First-principles data

At the HSE06 level, interstitial O near the SiO2/Si(001) interface (0.1 Å into the amorphous SiO2 from interface 1, bonded to 2 Si at charge 0) (remark: one site in one model; shallow levels aren't counted) shows a stable charge across the gap of Si of 0.00 e.

According to HSE06, In occupying a lattice site of Si with additional H near the interface between a film of Si3N4 and its Si(001) substrate (3.9 Å into the Si from interface 1) (remark: one site in one model; shallow levels aren't counted) has a stable charge across the gap of Si of 0.00 e.

At the r2SCAN level, an O vacancy near the interface of HfO2/SiO2 on Si(110) (0.2 Å into the amorphous SiO2 from interface 1, the upper (110) face of Si against SiO2, at a site bonded to 2 Si) (remark: one site in one model; shallow levels aren't counted) shows a stable charge across the gap of Si of 0.00 e.